| Formula | Case | Functional | Remark | Result |
|---|---|---|---|---|
| low-density a-InGaZnO₄ (ρ = 5.53 g/cm³) | O atom (of a hydroxyl; neighbours Ga at 1.88 Å (which has 4 O), Zn at 2.00 Å (3 O); H at 0.983 Å; 0.98 Å from the defect) at two interstitial H from a split H2 (charge 0; as one H on metal and a hydroxyl; the metals nearest to either H are Zn at 1.7 Å, Zn at 1.7 Å, Zn at 2.3 Å, Ga at 2.4 Å and Ga at 2.6 Å) | DFT (r2SCAN) | not checked against measurements; a learned potential made the glass; with the core hole its sign may differ | initial-state oxygen 1s core-electron binding energy minus its mean value in the film without defects 0.42 eV; O 1s binding energy shift in the initial-state approximation, relative to the same atom without the defect 0.89 eV |
| amorphous indium zinc oxide with an atomic In:Zn ratio of 5:1 | O atom (bonded to 3 In; 3.37 Å from the defect) at an O vacancy (charge +2; the missing O was bonded to 3 In; nearest metals In at 2.3 Å, In at 2.5 Å, In at 2.8 Å, In at 3.2 Å and In at 3.2 Å) | DFT (r2SCAN) | not checked against measurements; a learned potential made the glass; without the cell's charged background, about 0.2 eV higher per unit of positive charge; with the core hole its sign may differ | initial-state oxygen 1s core-electron binding energy minus its mean value in the film without defects 0.63 eV; O 1s binding energy shift in the initial-state approximation, relative to the same atom without the defect 0.24 eV |
| amorphous indium gallium oxide with an atomic In:Ga ratio of 1:5 | O atom (bonded to 2 In and 2 Ga; 2.47 Å from the defect) at interstitial H (charge -1; as H on metal; nearest metals Ga at 1.7 Å, In at 1.8 Å, Ga at 2.3 Å, In at 2.8 Å and Ga at 3.6 Å) | DFT (r2SCAN) | not checked against measurements; a learned potential made the glass; usually not the lowest form at this charge; without the cell's charged background, about 0.2 eV higher per unit of positive charge; with the core hole its sign may differ | initial-state oxygen 1s core-electron binding energy minus its mean value in the film without defects -0.02 eV; O 1s binding energy shift in the initial-state approximation, relative to the same atom without the defect -0.05 eV |
| amorphous gallium zinc oxide with an atomic Ga:Zn ratio of 2:1 | O atom (bonded to 1 Ga and 3 Zn; 3.86 Å from the defect) at an O vacancy (charge +2; the missing O was bonded to 3 Ga; nearest metals Ga at 2.5 Å, Ga at 3.3 Å, Zn at 3.3 Å, Zn at 3.4 Å and Ga at 3.5 Å) | DFT (r2SCAN) | not checked against measurements; a learned potential made the glass; includes a lasting rearrangement of the glass; without the cell's charged background, about 0.2 eV higher per unit of positive charge; with the core hole its sign may differ | initial-state oxygen 1s core-electron binding energy minus its mean value in the film without defects 0.52 eV; O 1s binding energy shift in the initial-state approximation, relative to the same atom without the defect 0.18 eV |
| amorphous In-Ga-Zn oxide (In:Ga:Zn = 3:2:1) | O atom (bonded to 3 In and 1 Ga; 2.95 Å from the defect) at an O vacancy holding two H (charge 0; as two H on metals; the missing O was bonded to 3 In and 1 Ga; nearest metals In at 2.1 Å, Ga at 2.2 Å, In at 2.4 Å, In at 2.4 Å and Ga at 3.7 Å) | DFT (r2SCAN) | not checked against measurements; a learned potential made the glass; with the core hole its sign may differ | initial-state oxygen 1s core-electron binding energy minus its mean value in the film without defects 0.14 eV; O 1s binding energy shift in the initial-state approximation, relative to the same atom without the defect -0.22 eV |
| amorphous indium zinc oxide with an atomic In:Zn ratio of 1:2 | O atom (bonded to 1 In and 3 Zn; 4.00 Å from the defect) at an O vacancy holding one H (charge -1; as H on metal; the missing O was bonded to 2 In and 2 Zn; nearest metals Zn at 1.9 Å, In at 1.9 Å, Zn at 2.4 Å, In at 2.6 Å and Zn at 3.0 Å) | DFT (r2SCAN) | not checked against measurements; a learned potential made the glass; it may ionize in a larger cell; metals trap two of the electrons, and in HSE06 such forms are almost never as stable as charge +1; without the cell's charged background, about 0.2 eV higher per unit of positive charge; with the core hole its sign may differ | initial-state oxygen 1s core-electron binding energy minus its mean value in the film without defects -0.19 eV; O 1s binding energy shift in the initial-state approximation, relative to the same atom without the defect -0.04 eV |
| amorphous indium gallium oxide with an atomic In:Ga ratio of 3:1 | O atom (bonded to 4 In; 3.41 Å from the defect) at an O vacancy with one H 2.6 Å away (charge -1; as H on metal; the missing O was bonded to 3 In; the metals nearest to the vacant site are In at 1.6 Å, In at 2.2 Å, In at 2.5 Å, In at 2.8 Å and Ga at 3.0 Å) | DFT (r2SCAN) | not checked against measurements; a learned potential made the glass; it may ionize in a larger cell; metals trap two of the electrons, and in HSE06 such forms are almost never as stable as charge +1; without the cell's charged background, about 0.2 eV higher per unit of positive charge; with the core hole its sign may differ | initial-state oxygen 1s core-electron binding energy minus its mean value in the film without defects 0.41 eV; O 1s binding energy shift in the initial-state approximation, relative to the same atom without the defect 0.14 eV |
| amorphous gallium zinc oxide with an atomic Ga:Zn ratio of 1:1 | O atom (bonded to 1 Ga and 2 Zn; 2.60 Å from the defect) at interstitial H (charge -1; as a hydroxyl; nearest metals Zn at 2.2 Å, Zn at 2.5 Å, Ga at 2.7 Å, Ga at 2.8 Å and Ga at 3.0 Å) | DFT (r2SCAN) | not checked against measurements; a learned potential made the glass; metals trap two of the electrons; without the cell's charged background, about 0.2 eV higher per unit of positive charge; with the core hole its sign may differ | initial-state oxygen 1s core-electron binding energy minus its mean value in the film without defects -0.56 eV; O 1s binding energy shift in the initial-state approximation, relative to the same atom without the defect -0.38 eV |
| amorphous multicomponent oxide with In, Ga and Zn cations in a mole ratio of 2:1:3 | O atom (bonded to 2 In and 2 Zn; 3.35 Å from the defect) at an O vacancy holding one H (charge +1; as H on metal; the missing O was bonded to 3 In; nearest metals In at 2.1 Å, In at 2.2 Å, In at 2.6 Å, Ga at 2.7 Å and Ga at 3.2 Å) | DFT (r2SCAN) | not checked against measurements; a learned potential made the glass; without the cell's charged background, about 0.2 eV higher per unit of positive charge; with the core hole its sign may differ | initial-state oxygen 1s core-electron binding energy minus its mean value in the film without defects -0.12 eV; O 1s binding energy shift in the initial-state approximation, relative to the same atom without the defect 0.10 eV |
| amorphous indium gallium oxide with an atomic In:Ga ratio of 1:2 | O atom (bonded to 1 In and 3 Ga; 3.62 Å from the defect) at an O vacancy holding one H (charge -1; as H on metal; the missing O was bonded to 2 Ga; nearest metals Ga at 1.4 Å, Ga at 1.7 Å, Ga at 2.6 Å, In at 2.9 Å and In at 3.5 Å) | DFT (r2SCAN) | not checked against measurements; a learned potential made the glass; metals trap two of the electrons, and in HSE06 such forms are almost never as stable as charge +1; without the cell's charged background, about 0.2 eV higher per unit of positive charge; with the core hole its sign may differ | initial-state oxygen 1s core-electron binding energy minus its mean value in the film without defects 0.55 eV; O 1s binding energy shift in the initial-state approximation, relative to the same atom without the defect -0.16 eV |
| amorphous In-Ga oxide (In:Ga = 2:1) | O atom (bonded to 3 In and 1 Ga; to 2 In and 1 Ga without the defect; 3.56 Å from the defect) at interstitial H (charge -1; as a hydroxyl; nearest metals Ga at 2.5 Å, In at 2.7 Å, In at 2.8 Å, In at 3.0 Å and In at 3.1 Å) | DFT (r2SCAN) | not checked against measurements; a learned potential made the glass; it may ionize in a larger cell; metals trap two of the electrons, and in HSE06 such forms are almost never as stable as charge +1; includes a lasting rearrangement of the glass; without the cell's charged background, about 0.2 eV higher per unit of positive charge; with the core hole its sign may differ | initial-state oxygen 1s core-electron binding energy minus its mean value in the film without defects 0.17 eV; O 1s binding energy shift in the initial-state approximation, relative to the same atom without the defect 0.12 eV |
| amorphous gallium zinc oxide with an atomic Ga:Zn ratio of 5:1 | O atom (bonded to 1 Ga and 2 Zn; to 2 Ga and 1 Zn without the defect; 3.64 Å from the defect) at interstitial H (charge +1; as a hydroxyl; nearest metals Ga at 2.4 Å, Zn at 2.5 Å, Ga at 3.0 Å, Ga at 3.1 Å and Ga at 3.2 Å) | DFT (r2SCAN) | not checked against measurements; a learned potential made the glass; without the cell's charged background, about 0.2 eV higher per unit of positive charge; with the core hole its sign may differ | initial-state oxygen 1s core-electron binding energy minus its mean value in the film without defects -0.44 eV; O 1s binding energy shift in the initial-state approximation, relative to the same atom without the defect -0.50 eV |
| amorphous indium zinc oxide with an atomic In:Zn ratio of 2:1 | O atom (bonded to 4 Zn; 2.71 Å from the defect) at interstitial H (charge +1; as a hydroxyl; nearest metals Zn at 2.4 Å, Zn at 2.5 Å, Zn at 2.5 Å, In at 2.8 Å and Zn at 2.9 Å) | DFT (r2SCAN) | not checked against measurements; a learned potential made the glass; without the cell's charged background, about 0.2 eV higher per unit of positive charge; with the core hole its sign may differ | initial-state oxygen 1s core-electron binding energy minus its mean value in the film without defects -0.25 eV; O 1s binding energy shift in the initial-state approximation, relative to the same atom without the defect 0.10 eV |
| amorphous multicomponent oxide with In, Ga and Zn cations in a mole ratio of 1:4:1 | O atom (bonded to 1 In and 2 Ga; 3.67 Å from the defect) at interstitial H (charge -1; as H on metal; nearest metals Ga at 1.8 Å, In at 1.9 Å, Ga at 2.8 Å, Ga at 3.0 Å and Zn at 3.2 Å) | DFT (r2SCAN) | not checked against measurements; a learned potential made the glass; usually not the lowest form at this charge; without the cell's charged background, about 0.2 eV higher per unit of positive charge; with the core hole its sign may differ | initial-state oxygen 1s core-electron binding energy minus its mean value in the film without defects -0.14 eV; O 1s binding energy shift in the initial-state approximation, relative to the same atom without the defect -0.34 eV |
| amorphous multicomponent oxide with In, Ga and Zn cations in a mole ratio of 1:2:1 | O atom (bonded to 2 Ga and 1 Zn; 3.36 Å from the defect) at an O vacancy (charge +2; the missing O was bonded to 1 In, 1 Ga and 1 Zn; nearest metals Zn at 2.5 Å, In at 2.8 Å, Ga at 2.9 Å, Ga at 3.2 Å and Zn at 3.3 Å) | DFT (r2SCAN) | not checked against measurements; a learned potential made the glass; without the cell's charged background, about 0.2 eV higher per unit of positive charge; with the core hole its sign may differ | initial-state oxygen 1s core-electron binding energy minus its mean value in the film without defects -0.37 eV; O 1s binding energy shift in the initial-state approximation, relative to the same atom without the defect 0.12 eV |
| amorphous In-Ga-Zn oxide (In:Ga:Zn = 2:3:1) | O atom (bonded to 1 In and 2 Ga; to 2 In and 2 Ga without the defect; 2.20 Å from the defect) at interstitial H (charge -1; as a hydroxyl; nearest metals Ga at 2.3 Å, In at 2.7 Å, In at 2.8 Å, In at 3.1 Å and Ga at 3.2 Å) | DFT (r2SCAN) | not checked against measurements; a learned potential made the glass; it may ionize in a larger cell; metals trap two of the electrons, and in HSE06 such forms are almost never as stable as charge +1; without the cell's charged background, about 0.2 eV higher per unit of positive charge; with the core hole its sign may differ | initial-state oxygen 1s core-electron binding energy minus its mean value in the film without defects 0.36 eV; O 1s binding energy shift in the initial-state approximation, relative to the same atom without the defect -0.41 eV |
| amorphous multicomponent oxide with In, Ga and Zn cations in a mole ratio of 3:1:1 | O atom (bonded to 3 In and 1 Zn; to 2 In and 1 Zn without the defect; 3.74 Å from the defect) at interstitial H (charge +1; as a hydroxyl; nearest metals Zn at 2.3 Å, Zn at 2.5 Å, In at 2.6 Å, In at 2.8 Å and In at 2.8 Å) | DFT (r2SCAN) | not checked against measurements; a learned potential made the glass; includes a lasting rearrangement of the glass; without the cell's charged background, about 0.2 eV higher per unit of positive charge; with the core hole its sign may differ | initial-state oxygen 1s core-electron binding energy minus its mean value in the film without defects -0.03 eV; O 1s binding energy shift in the initial-state approximation, relative to the same atom without the defect -0.04 eV |
| amorphous In-Ga-Zn oxide (In:Ga:Zn = 5:1:3) | O atom (neighbours Zn at 1.98 Å (which has 4 O), In at 2.19 Å (5 O), In at 2.30 Å (4 O), In at 2.34 Å (6 O); 3.65 Å from the defect) at an O vacancy (charge 0; the missing O was bonded to 2 In and 2 Zn; nearest metals Zn at 1.5 Å, In at 1.9 Å, In at 2.0 Å, Zn at 2.9 Å and Zn at 3.5 Å) | DFT (r2SCAN) | not checked against measurements; a learned potential made the glass; the structure isn't a minimum in HSE06; with the core hole its sign may differ | initial-state oxygen 1s core-electron binding energy minus its mean value in the film without defects 0.11 eV; O 1s binding energy shift in the initial-state approximation, relative to the same atom without the defect -0.20 eV |
| amorphous multicomponent oxide with In, Ga and Zn cations in a mole ratio of 1:3:6 | O atom (bonded to 1 In, 2 Ga and 1 Zn; 2.73 Å from the defect) at an O vacancy (charge +2; the missing O was bonded to 1 Ga and 2 Zn; nearest metals Zn at 2.3 Å, Zn at 2.4 Å, Ga at 2.5 Å, Zn at 2.9 Å and Ga at 3.0 Å) | DFT (r2SCAN) | not checked against measurements; a learned potential made the glass; without the cell's charged background, about 0.2 eV higher per unit of positive charge; with the core hole its sign may differ | initial-state oxygen 1s core-electron binding energy minus its mean value in the film without defects 0.49 eV; O 1s binding energy shift in the initial-state approximation, relative to the same atom without the defect 0.19 eV |
| amorphous gallium zinc oxide with an atomic Ga:Zn ratio of 1:5 | O atom (neighbours Zn at 1.93 Å (which has 4 O), Zn at 1.94 Å (4 O), Zn at 1.95 Å (4 O), Zn at 1.97 Å (4 O)), defect-free, quenched sample 7 | DFT (r2SCAN) | not checked against measurements; a learned potential made the glass | initial-state oxygen 1s core-electron binding energy minus its mean value in the film without defects -0.09 eV |
| amorphous In2O3 | O atom (bonded to 3 In; 3.96 Å from the defect) at an O vacancy holding two H (charge 0; as two H on metals; the missing O was bonded to 4 In; nearest metals In at 2.1 Å, In at 2.2 Å, In at 2.4 Å, In at 2.9 Å and In at 3.9 Å) | DFT (r2SCAN) | not checked against measurements; a learned potential made the glass; with the core hole its sign may differ | initial-state oxygen 1s core-electron binding energy minus its mean value in the film without defects -0.37 eV; O 1s binding energy shift in the initial-state approximation, relative to the same atom without the defect -0.16 eV |
| amorphous indium zinc oxide with an atomic In:Zn ratio of 1:5 | O atom (bonded to 4 Zn; 2.61 Å from the defect) at an O vacancy holding one H (charge +1; as H on metal; the missing O was bonded to 4 Zn; nearest metals Zn at 1.9 Å, Zn at 2.0 Å, Zn at 2.2 Å, Zn at 2.3 Å and Zn at 2.7 Å) | DFT (r2SCAN) | not checked against measurements; a learned potential made the glass; without the cell's charged background, about 0.2 eV higher per unit of positive charge; with the core hole its sign may differ | initial-state oxygen 1s core-electron binding energy minus its mean value in the film without defects -0.02 eV; O 1s binding energy shift in the initial-state approximation, relative to the same atom without the defect 0.17 eV |
| amorphous indium gallium oxide with an atomic In:Ga ratio of 1:1 | O atom (bonded to 3 In and 1 Ga; 3.94 Å from the defect) at an O vacancy (charge +2; the missing O was bonded to 3 In and 1 Ga; nearest metals In at 2.0 Å, In at 2.1 Å, Ga at 2.3 Å, In at 2.5 Å and Ga at 3.3 Å) | DFT (r2SCAN) | not checked against measurements; a learned potential made the glass; without the cell's charged background, about 0.2 eV higher per unit of positive charge; with the core hole its sign may differ | initial-state oxygen 1s core-electron binding energy minus its mean value in the film without defects -0.31 eV; O 1s binding energy shift in the initial-state approximation, relative to the same atom without the defect -0.15 eV |